Compound & System & Theory & Remark & ΔE$_{form}$ (ref. BH$_{3}$(g) and H$_{2}$(g)) [eV] & Change in adsorption energy relative to the clean surface (positive = weaker binding) [eV] \\
\hline
BH$_{2}$ adsorbed on the Ir(211) surface precovered with 3.7 × 10^14 B atoms/cm² & 1.09 nm² cell & rev-vdW-DF2 & this method missed its lab check on clean surfaces; an adsorbed state may be short-lived & -2.13 & 0.32 \\